The etch step F2(g) → F (on a further Si and a further Si) + F (on the site's own Si), with the surface's Si-Si parted (the first reaction of F2 near the Si-Si back bond of (*Si)2SiF2; once the site has reacted with 1 F2) on silicon (100)-(2×1) with a single fluorine on each dimer atom (1.18 nm^2 surface supercell) was studied in transition-state theory on RPBE//r2SCAN+rVV10 (remark: r2SCAN+rVV10 missed its lab check on barriers; another bond may react more easily; the saddle may be that of another motion), where its base-10 logarithm of the forward rate per unoccupied site in s⁻¹, from the gas at 1 Torr, 25 °C equals -2.7, its base-10 logarithm of the forward rate per unoccupied site in s⁻¹, from the gas at 1 Torr, 250 °C equals -0.2 and its base-10 logarithm of the forward rate per unoccupied site in s⁻¹, from the gas at 1 Torr, 600 °C equals 1.3.